DFT results

compound, system, method, remark, result
aluminum at the Σ17 (410)[001] symmetric tilt boundary in face-centered cubic copper, "solute at its minimum-energy site, area per solute 0.79 nm²", r²SCAN, -, shortest Al-Cu distance from the solute 2.60 Å; Bader charge of the Al solute 1.33 e; Voronoi volume of the Al solute 14.7 Å³
Al segregated to the coincidence interface between Cu(111) and Mo(110), "most favourable solute site, one atom per 1.11 nm² of interface, 10:8 surface-cell matching, twisted by 5.3°, Mo lattice strained 0.3% and -1.7%", r²SCAN, "an idealized interface, with no sites tried inside the Mo", shortest Al-Cu distance from the solute 2.50 Å; shortest Al-Mo distance from the solute 2.68 Å; Bader charge of the Al solute 1.57 e; Voronoi volume of the Al solute 12.7 Å³
Al at the coherent interface of Cu(111) with two sheets of h-BN, "most stable site, one solute atom per 0.66 nm², matched at 1:1 surface cells, rotated by 0°, BN strained by 0.7% and 0.7%", r2SCAN+rVV10, "an idealized interface, with no sites tried inside the BN", shortest Al-Cu distance from the solute 2.52 Å; shortest Al-N distance from the solute 3.12 Å; shortest Al-B distance from the solute 3.43 Å; Bader charge of the Al solute 1.48 e; Hirshfeld magnetic moment of the Al solute 0.00 μB; Voronoi volume of the Al solute 14.3 Å³